compound & space group & method & result \\
\hline
Cu7Ag & P-1 & DFT-r2SCAN & elastic shear modulus 49.0 GPa; modulus of elasticity 133 GPa; Poisson ratio 0.35; mass density 9.40 g cm⁻³; bulk modulus of elasticity 152 GPa; universal anisotropy 1.7 \\
cubic Cu4AuBi & F-43m & DFT-r2SCAN & average volume of copper atoms by Bader partitioning 12.3 Å^3; average volume of gold atoms by Bader partitioning 20.2 Å^3; average volume of bismuth atoms by Bader partitioning 20.4 Å^3 \\
orthorhombic SnVS3 & Pnma & r2SCAN+rVV10 & resistivity–mean free path product along the worst axis 67.9 ×10⁻¹⁶ Ω m²; degree of spin polarization of the current 27 % \\
monoclinic La2Ru & C2/m & r2SCAN+rVV10 & first-neighbor distance r(La–Ru) 2.73 Å \\